{"formula": "CaAuCd3", "sg": "I4mm", "xc": "LAK", "D(E) averaged from about 0.2 eV below to about 0.2 eV above EF [states/eV per atom]": 0.454}
{"formula": "HfZr3Ni2Ge2Si2", "sg": "Cm", "xc": "PBEsol", "remark": "doubtful: the average over energy may be far from the value at the Fermi level itself, and can even change the other way", "D(E) averaged from about 0.2 eV below to about 0.2 eV above EF [states/eV per atom]": 0.574}
{"formula": "211 MAX phase Nb2AlC", "case": "+3.6% strain applied along the [11-20] axis", "xc": "PBEsol", "D(E) averaged from about 0.2 eV below to about 0.2 eV above EF [states/eV per atom]": 0.411, "strain-induced change in total energy [meV/atom]": 14.38, "σ (uniaxial, tension positive) [GPa]": 8.913}
{"formula": "NbV4Rh5", "sg": "P4/mmm", "xc": "AM05", "D(E) averaged from about 0.2 eV below to about 0.2 eV above EF [states/eV per atom]": 1.091}